Calculations on technetium at the indium position in bixbyite indium oxide (space group Ia3̄) (charge +1, spin 3/2, on the In site with 6 O at a mean 2.18 Å, about S6 symmetry, nucleus: In with 6 O at 2.12 to 2.22 Å, 3.84 Å from the atom with the most spin, mean of 6 alike) with PBEsol on HSE06 geometries yield a quadrupole coupling eQVzz/h of ¹¹⁵In of -118 MHz and a net spin on the atom (in its Voronoi cell) of 0.003 electrons.